Q: What does rev-vdW-DF2 give for WOF4 adsorbed on Si-terminated tetragonal WSi2(112) precovered with 18.5 W per nm² (1.24 nm² cell) (remark: this method missed its lab check on clean surfaces; an adsorbed state may be short-lived; it may split as it lands; the layer is metastable; it binds differently on the clean surface)?
A: The change in adsorption energy from the clean surface (positive if weaker) is -4.86 eV.

Q: What does rev-vdW-DF2 give for Ir(CH2CHCHCH2)Cp adsorbed on Ir(111) precovered with 5.6 NH per nm² (1.61 nm² cell) (remark: this method missed its lab check on clean surfaces; the layer has a lower arrangement that the search missed; the search may have missed a lower arrangement of the layer; it binds differently on the clean surface)?
A: The change in adsorption energy from the clean surface (positive if weaker) is 0.13 eV.

Task: estimate the optB88-vdW//rev-vdW-DF2 result for TaF$_5$ on Si-terminated TaSi$_2$(10$\bar{1}$2) with 7.9 Cl atoms per nm² preadsorbed (1.53 nm² cell) (remark: the same calculation in rev-vdW-DF2 missed its lab check on clean surfaces; the surface itself rearranges; the layer rearranges into a lower form than its reference; may include a further rebuilding of the surface; it binds differently on the clean surface).
Answer: change in adsorption energy from the clean surface (positive if weaker) 0.27 eV

Task: estimate the r²SCAN+rVV10//rev-vdW-DF2 result for N$_2$H$_4$ adsorbed on Ru(0001) with an O precoverage of 5.9 nm⁻² (1.02 nm² cell) (remark: the same calculation in rev-vdW-DF2 missed its lab check on clean surfaces).
Answer: change in adsorption energy from the clean surface (positive if weaker) -0.08 eV

Q: What does r²SCAN+rVV10//rev-vdW-DF2 give for OH* on (CH$_3$)$_3$CN-precovered Mo(110), 2.9 (CH$_3$)$_3$CN nm⁻² (1.75 nm² cell) (remark: the same calculation in rev-vdW-DF2 missed its lab check on clean surfaces; the clean surface's cell may differ in width)?
A: The change in adsorption energy from the clean surface (positive if weaker) is 0.09 eV.

Task: estimate the r²SCAN+rVV10//rev-vdW-DF2 result for Co(CO)(NO) adsorbed on the O-precovered (11.0 nm⁻²), Al/Co-terminated CoAl(110) surface (0.91 nm² cell) (remark: the same calculation in rev-vdW-DF2 missed its lab check on clean surfaces; the surface itself rearranges; the energy of spin polarization is rev-vdW-DF2's; a ligand is bound by another atom than usual; the slab's lower magnetic state isn't used).
Answer: change in adsorption energy from the clean surface (positive if weaker) 0.96 eV

Q: What does optB88-vdW//rev-vdW-DF2 give for CH3 adsorbed on Al/Sc-terminated Al3Sc(111) precovered with 2.5 (MeCp) per nm² (2.03 nm² cell) (remark: the same calculation in rev-vdW-DF2 missed its lab check on clean surfaces; the surface itself rearranges; may include a further rebuilding of the surface; the clean surface's cell may differ in width)?
A: The change in adsorption energy from the clean surface (positive if weaker) is 0.23 eV.

Task: estimate the optB88-vdW//rev-vdW-DF2 result for the NH$_2$ adsorbate on Rh(111) with an existing adlayer of 1.9 C5H4Me per nm² (1.57 nm² cell) (remark: the same calculation in rev-vdW-DF2 missed its lab check on clean surfaces; the clean surface's cell may differ in width).
Answer: change in adsorption energy from the clean surface (positive if weaker) 0.15 eV

Task: estimate the RPBE//rev-vdW-DF2 result for Al(CH$_3$)$_3$/Al$_3$Ta(110) (Al termination, CH$_3$O precoverage 8.6 nm⁻²) (1.4 nm² cell) (remark: the same calculation in rev-vdW-DF2 missed its lab check on clean surfaces; an adsorbed state may be short-lived; the layer has a lower arrangement that the search missed; it binds differently on the clean surface).
Answer: change in adsorption energy from the clean surface (positive if weaker) 0.49 eV

Task: estimate the optB88-vdW//rev-vdW-DF2 result for Cu(dmap)2 adsorbed on Al-terminated θ-CuAl2(001) precovered with 5.5 CH3 per nm² (1.83 nm² cell, dmap: 1-dimethylamino-2-propoxide) (remark: the same calculation in rev-vdW-DF2 missed its lab check on clean surfaces; the surface itself rearranges; the layer rearranges into a higher form than its reference, and a lower one may exist; a bond is so stretched that an adsorbate may be little more than its pieces; the clean surface was searched harder than the layer).
Answer: change in adsorption energy from the clean surface (positive if weaker) 1.05 eV

Task: estimate the optB88-vdW//rev-vdW-DF2 result for Al(CH3)2Cl adsorbed on Al-terminated RuAl(100) precovered with 1.9 chd per nm² (1.61 nm² cell, chd: 1,3-cyclohexadiene) (remark: the same calculation in rev-vdW-DF2 missed its lab check on clean surfaces; the clean surface's cell may differ in width).
Answer: change in adsorption energy from the clean surface (positive if weaker) -0.08 eV

Q: What does RPBE//rev-vdW-DF2 give for SiH$_4$ on the Ni/Si-terminated (111) surface of NiSi at an initial CH$_2$CHCH$_2$ coverage of 1.7 nm⁻² (1.16 nm² cell) (remark: the same calculation in rev-vdW-DF2 missed its lab check on clean surfaces; it may split as it lands; it binds differently on the clean surface)?
A: The change in adsorption energy from the clean surface (positive if weaker) is 0.16 eV.

Task: estimate the RPBE//rev-vdW-DF2 result for Si3H8 adsorbed on Si-terminated MnP-type RhSi(011) (axes b < a < c) precovered with 7.6 Cl per nm² (1.58 nm² cell) (remark: the same calculation in rev-vdW-DF2 missed its lab check on clean surfaces; an adsorbed state may be short-lived; it may split as it lands; it binds differently on the clean surface).
Answer: change in adsorption energy from the clean surface (positive if weaker) 0.03 eV

Task: estimate the rev-vdW-DF2 result for SiH$_3$CH$_3$ adsorbed on the Si-terminated C54-TiSi$_2$(111) surface precovered with 8.8 Si atoms/nm² (1.36 nm² cell) (remark: this method missed its lab check on clean surfaces; it binds differently on the clean surface).
Answer: change in adsorption energy from the clean surface (positive if weaker) 0.13 eV

Task: estimate the rev-vdW-DF2 result for CoH(PF$_3$)$_3$ on the Co/Si-terminated CoSi(100) surface at an initial Si adatom coverage of 15.4 nm⁻² (1.56 nm² cell) (remark: this method missed its lab check on clean surfaces; the layer is metastable; the clean surface was searched harder than the layer).
Answer: change in adsorption energy from the clean surface (positive if weaker) 0.48 eV

Q: What does r²SCAN+rVV10//rev-vdW-DF2 give for Rh(CH$_2$CHCH$_2$) adsorbed on the Al/Rh-terminated (110) surface of RhAl precovered with Al at 11.9 nm⁻² (1.01 nm² cell) (remark: the same calculation in rev-vdW-DF2 missed its lab check on clean surfaces; it binds differently on the clean surface)?
A: The change in adsorption energy from the clean surface (positive if weaker) is -2.37 eV.

Q: What does r²SCAN+rVV10//rev-vdW-DF2 give for TiBr4 adsorbed on Al-terminated γ-TiAl(110) precovered with 6.6 C2H5 per nm² (1.37 nm² cell) (remark: the same calculation in rev-vdW-DF2 missed its lab check on clean surfaces; the surface itself rearranges; the energy of spin polarization is rev-vdW-DF2's; the program warned about an electronic state; may include a further rebuilding of the surface; the slab's lower magnetic state isn't used; it binds differently on the clean surface)?
A: The change in adsorption energy from the clean surface (positive if weaker) is 1.92 eV.

Q: What does rev-vdW-DF2 give for Co(Me-amd)2 adsorbed on Si-terminated CoSi2(111) precovered with 6.1 Co per nm² (1.49 nm² cell, Me-amd: N,N'-dimethylacetamidinate) (remark: this method missed its lab check on clean surfaces; it binds differently on the clean surface)?
A: The change in adsorption energy from the clean surface (positive if weaker) is -0.06 eV.

Q: What does RPBE//rev-vdW-DF2 give for NbI$_5$ on Si-terminated NbSi$_2$(10$\bar{1}$2) with 5.2 I atoms per nm² preadsorbed (1.53 nm² cell) (remark: the same calculation in rev-vdW-DF2 missed its lab check on clean surfaces; it may split as it lands; an adsorbed state may be short-lived; it binds differently on the clean surface)?
A: The change in adsorption energy from the clean surface (positive if weaker) is 1.67 eV.

Q: What does rev-vdW-DF2 give for SiHI$_2$ on Si-terminated Mo$_3$Si(110) with 5.9 O atoms per nm² preadsorbed (1.35 nm² cell) (remark: this method missed its lab check on clean surfaces; the layer rearranges into a higher form than its reference, and a lower one may exist; an adsorbed state may be short-lived)?
A: The change in adsorption energy from the clean surface (positive if weaker) is 0.31 eV.

Task: estimate the rev-vdW-DF2 result for adsorbed SiH$_3$SiH$_2$ on the mixed Ru/Si-terminated (110) surface of CsCl-type RuSi with a precoverage of 14.4 Si atoms per nm² (0.97 nm² cell) (remark: this method missed its lab check on clean surfaces; the surface itself rearranges; a bond is so stretched that an adsorbate may be little more than its pieces; an adsorbed state may be short-lived; the clean surface was searched harder than the layer).
Answer: change in adsorption energy from the clean surface (positive if weaker) 1.90 eV